PBEsol on rescaled r²SCAN geometries gives a suspended (111)-oriented film, 3.1 nm in thickness, of titanium silicide TiSi2 (Fddd, no. 70) (cell axes a, b, c in order of increasing length, atomic layers: 50, termination: Si on both faces, unrelaxed outermost Si–Si interlayer spacing: 0.28 Å, temperature: 300 K, transport direction: [10-1]) (remark: not checked against measurements; partly reconstructed from the ideal cut) a ballistic conductance per width (Fermi level shifted by -0.2 eV) of 19.5 G₀/nm, a ballistic conductance per width (Fermi level shifted by -0.1 eV) of 19.0 G₀/nm, a ballistic conductance per width (Fermi level shifted by +0.1 eV) of 15.5 G₀/nm and a ballistic conductance per width (Fermi level shifted by +0.2 eV) of 14.0 G₀/nm.